DFT results

Within DFT-LDA, perovskite-phase BaZrO₃ with 2 bismuth substituted for barium and 1 barium vacancy for every 8 formula units (minimum-energy configuration among those sampled, fully optimized, P4mm symmetry, a ≤ b ≤ c in pseudocubic notation) (remark: the same calculation in r2SCAN+rVV10 missed its lab check) is found to have a soft-mode frequency along a of 102 cm-1, a soft-mode frequency along b of 102 cm-1, a soft-mode frequency along c of 229 cm-1, a soft-mode share of the ionic permittivity along a of 0.11, a soft-mode share of the ionic permittivity along b of 0.11 and a soft-mode share of the ionic permittivity along c of 0.23. The band of the skeletal bend at C bonded to three C and O (mixed with the skeletal bend at Hf bonded to two Cl and three O; rock of CH3 bonded to C; one mode per cell) at the reacting site after the step O-HfCl3* + tBuOH → O-HfCl2(OtBu)* + HCl (earlier: HfCl4 binds at O-H and loses Cl as HCl) on SiO₂(101) (α-cristobalite, 4.9 single silanols/nm²) (1.6 nm² supercell) was studied in rev-vdW-DF2 (remark: such values missed their lab check in r2SCAN+rVV10; the product may have lower forms), where its harmonic wavenumber equals 466 cm-1. Within HSE06 hybrid DFT, a rhodium substitutional on hafnium in HfO₄Zr (Pc) (polar orthorhombic phase, Hf and Zr in alternate (001) planes, charge -2, spin 1/2, about C1 symmetry, nucleus: Zr with 7 O at 1.96 to 2.29 Å, 3.49 Å from the atom with the most spin) (remark: hardly checked against measurements for such a metal; the isotropic part lacks core polarization) is found to have an axial ⁹¹Zr hyperfine coupling b (A∥ = a + 2b) of -0.41 MHz. Within B2GP-PLYP-D3(BJ)//ωB97X-D3(BJ), the gas-phase dissociation La(NH2)(NMe2)2 → La(NH2)(NMe2) + NMe2 (remark: not checked against measurements) is found to have a bond dissociation energy at 0 K of 3.50 eV. Within optB88-vdW on rev-vdW-DF2 geometries, an ordered monolayer of the aminosilane C15H35NSi (O-H* + R-SiMe2(NMe2) → O-SiMe2R* + HNMe2, R = undecyl) on 4H-SiC(0001):OH, with a 1:1 ratio of OH to top-layer Si atoms (1-molecule cell, 3.05 molecules/nm²) (remark: not checked against measurements; on the hexagonally stacked one of this polytype's two terraces; the reference surface relaxed to a lower form) is found to have a reaction energy per molecule (from the uncoated surface and the gas, negative if favourable) of -1.29 eV. Within ωB97M-V/SMD//B3LYP-D4, the aqueous cleavage of the Sn-O bond of Sn(OH)F2-OSn(OH)3 (a cluster model of SnO2) by F⁻ (3 further explicit waters, etchant at 1 mol/L, a path on which the metal first binds the new group) (remark: this method missed its lab check; the vibrations don't confirm a saddle; includes the metal's uptake of water; the metal may hold too few waters; forms with a further bridge, which can be much lower, were left out) is found to have a Gibbs energy of the first transition state relative to the separated reactants (Sn-F forms and H transfer, 25 °C) of -102.1 kJ/mol. Within HSE06 on r2SCAN geometries, an O atom (neighbours Ga at 1.89 Å (which has 4 O), Zn at 1.98 Å (4 O), In at 2.13 Å (4 O), Ga at 2.18 Å (5 O); 3.51 Å from the defect) at an O vacancy holding one H (charge 0; as H on metal; the missing O was bonded to 2 In and 2 Ga; nearest metals Ga at 2.0 Å, In at 2.1 Å, Ga at 2.2 Å, In at 2.2 Å and Zn at 3.4 Å) in amorphous In-Ga-Zn-O (In:Ga:Zn = 2:3:1) (remark: a learned potential made the glass; it may ionize in a larger cell; this form is never the stable one in HSE06) is found to have a net s spin on the atom (in its PAW sphere) of 0.010 electrons and a net p spin on the atom (in its PAW sphere) of 0.046 electrons. Within ωB97M-V//ωB97X-D3(BJ), the gas-phase dissociation Mn(OH)(Me-amd)⁺ → Mn(Me-amd) + OH⁺ (Me-amd: N,N'-dimethylacetamidinato) (remark: not checked against measurements) is found to have a dissociation energy at 0 K of 10.21 eV. An O atom (in O3Ru; bonded to Ru, and to P and In of the surface) of reacted RuO4 (split into O3Ru (on In and P) and O (on In and P)) on bare InP(110) surface (coverage = 0.68/nm2) was studied in r2SCAN ΔSCF on r2SCAN+rVV10 geometries (remark: not checked against measurements; other products may be lower), where its core-level O 1s binding-energy shift (relative to O bonded to Ru in gaseous RuO4) equals -2.74 eV, its initial-state part of the O 1s shift (relative to O bonded to Ru in gaseous RuO4) equals -1.12 eV and its final-state (screening) part of the O 1s shift (relative to O bonded to Ru in gaseous RuO4) equals -1.62 eV. The complex formed by a lutetium substitutional on hafnium and a tin substitutional on hafnium in monoclinic HfO₂ (charge 0, spin 1/2, about C1 symmetry, nucleus: Hf with 7 O at 2.03 to 2.21 Å, 2.21 Å from the atom with the most spin) was studied in DD-PBE0 on HSE06 geometries, where its net spin on the atom (in its Voronoi cell) equals -0.005 electrons. Within HSE06 on r2SCAN geometries, a Ga atom (bonded to 5 O; 3.47 Å from the defect) at interstitial H (charge -1; as H on metal; nearest metals In at 1.8 Å, In at 1.9 Å, Ga at 2.6 Å, Ga at 3.0 Å and Ga at 3.1 Å) in amorphous indium gallium oxide with an atomic In:Ga ratio of 1:2 (remark: such values missed their lab check; a learned potential made the glass; usually not the lowest form at this charge; includes a lasting rearrangement of the glass) is found to have a quadrupole coupling C_Q of ⁷¹Ga of 11.7 MHz. A rhenium substitutional on tantalum in N₅Ta₄ (I4/m) was studied in r2SCAN meta-GGA, where its Bader charge of Re equals 1.33 e, its magnetic moment of Re equals 0 μB, its relaxation volume equals -1.1 Å³, its shortest Re-N distance equals 2.12 Å and its shortest Re-Ta distance equals 2.72 Å. Within r2SCAN meta-GGA, an O atom (bonded to 3 In and 1 Ga; 3.78 Å from the defect) at an O vacancy (charge 0; the missing O was bonded to 3 In and 1 Ga; nearest metals In at 1.8 Å, In at 2.0 Å, Ga at 2.1 Å, In at 2.7 Å and Ga at 3.7 Å) in amorphous In-Ga oxide (In:Ga = 3:1) (remark: not checked against measurements; a learned potential made the glass; it may ionize in a larger cell; with the core hole its sign may differ) is found to have an initial-state O 1s binding-energy shift (relative to its element's mean in the defect-free film) of 0.89 eV and an initial-state O 1s binding-energy shift (relative to the same atom without the defect) of -0.07 eV. Within RPBE, a single Mn adatom at a square-microfacet (A-type) step on the Cu(111) surface (remark: the same calculation in r2SCAN+rVV10 missed its lab check on metal adatoms) is found to have an adsorption energy at the step's foot, from the free atom (negative if bound) of -2.607 eV. Within PBEsol on r2SCAN geometries, an N vacancy (1.1 Å into the electrode from the electrode's outer plane that the polarization points towards; nearest its centre are Ti at 2.0 Å, Ti at 2.0 Å and Ti at 2.0 Å) in a stack of orthorhombic Hf₀.₅Zr₀.₅O₂ sandwiched between two TiN(111) electrodes with 5.6 extra O/nm² (remark: atoms' shifts narrowly missed their lab check; one small model of the interface; the oxide has a head-to-head domain wall) is found to have an initial-state Ti 2p binding-energy shift caused by the defect (mean over 3 atoms 2.0 Å from the defect's centre) of -0.32 eV, an initial-state Ti 2p binding-energy shift caused by the defect (mean over 3 atoms 2.2 Å from the defect's centre) of -0.24 eV, an initial-state O 1s binding-energy shift caused by the defect (one atom 2.9 Å from the defect's centre) of 0.03 eV, an initial-state N 1s binding-energy shift caused by the defect (mean over 6 atoms 3.0 Å from the defect's centre, the lower in value of 2 sorts there) of -0.04 eV, an initial-state N 1s binding-energy shift caused by the defect (mean over 3 atoms 3.0 Å from the defect's centre, the higher in value of 2 sorts there) of 0.07 eV and an initial-state O 1s binding-energy shift caused by the defect (one atom 3.0 Å from the defect's centre) of 0.08 eV. the reactant complex of the gas-phase ligand exchange Ti(CH3)2Cp2 + AlH3 → TiH(CH3)2Cp + AlH2Cp (in the singlet electronic state) was studied in PBE0-D3(BJ)//ωB97X-D3(BJ) (remark: not checked against measurements), where its enthalpy at 298 K relative to the separated reactants equals -52.9 kJ/mol.